DFT results

[r2SCAN meta-GGA] trigonal Ni2Al3 (space group P-3m1), isolated [0001] wire in vacuum, 0.84 nm in diameter,, modeled as a periodic Al12Ni8 cell of 20 atoms: electronic density of states at the Fermi energy, N(EF) = 0.740 states/(eV atom)
[transition-state theory on r2SCAN+rVV10] (101) surface of α-cristobalite SiO2 with 4.9 Q³ silanols per nm², reaction O-InMe2* + MeNH2 → O-InMe(NHMe)* + CH4 (co-reactant's ligand exchange; following O-H* + InMe3 → O-InMe2* + CH4; the grafted In is bonded to one O and one OH of the surface), cell area 1.63 nm² (remark: this method missed its lab check on barriers): log10 k for the surface reaction of the adsorbed reactant (k in s⁻¹, 100 °C) = -1.2, log10 k for the surface reaction of the adsorbed reactant (k in s⁻¹, 200 °C) = 1.7, log10 k for the surface reaction of the adsorbed reactant (k in s⁻¹, 300 °C) = 3.6, log10 k for the surface reaction of the adsorbed reactant (k in s⁻¹, 400 °C) = 4.9
[r2SCAN meta-GGA] amorphous indium-zinc oxide (1:1 In:Zn), In atom (bonded to 6 O; 3.89 Å from the defect) at an O vacancy (charge +2; the missing O was bonded to 1 In and 3 Zn; nearest metals In at 1.9 Å, Zn at 2.2 Å, Zn at 2.6 Å, Zn at 3.0 Å and Zn at 3.3 Å) (remark: not checked against measurements; a learned potential made the glass; includes a lasting rearrangement of the glass; without the cell's charged background, about 0.2 eV higher per unit of positive charge; with the core hole its sign may differ): initial-state In 1s core-level binding energy shift relative to the In average in the defect-free film = -0.11 eV, defect-induced initial-state shift in the In 1s binding energy of the same atom = 0.27 eV
[RPBE + harmonic transition-state theory on rescaled rev-vdW-DF2 geometries and vibrations] outward diffusion of N at the stepped Ir(211) surface, the most weakly bound atom of an adsorbed layer of 5.5 N atoms/nm² (4 per cell), with the others left on the surface, from its most stable site up to 2.15 Å deep to that on the surface (remark: not checked against measurements): log₁₀[k(200 °C)/s⁻¹] = 9.6, log₁₀[k(300 °C)/s⁻¹] = 10.2, log₁₀[k(400 °C)/s⁻¹] = 10.7
[r2SCAN with HSE06 band edges] cubic ordered Ga0.75Al0.25P (space group P-43m), Bi_Ga defect, ordered alloy (remark: such peaks were too low in GaN): emission peak energy for radiative electron capture in charge state +1 = 1.04 eV
[PW6B95-D3(BJ)//ωB97X-D3(BJ)] gas-phase reaction MoCp2 + cyclo[NHSiH2NHSiH2] → MoH(cyclo[NSiH2NHSiH2])Cp2, second reactant: a molecular model of a silazane ring of two Si; surface modeled: silicon nitride (remark: not checked against measurements; a structure keeps a stray imaginary mode): singlet TS enthalpy relative to isolated reactants (T = 298 K) = 21.6 kJ mol⁻¹
[PBE0-D3(BJ)//ωB97X-D3(BJ)] gas-phase dissociative ionization SeH(hmds) + e⁻ → SeH + hmds⁺ (rearranged) + 2 e⁻, hmds: bis(trimethylsilyl)amido (remark: not checked against measurements): thermochemical reaction threshold ΔE(0 K) = 8.13 eV
[rev-vdW-DF2] Rh(CH3C(O)CHC(CH2)O)(CO)2 adsorbate on the Rh(100) slab: largest Rh-C bond length inside the adsorbate = 2.03 angstrom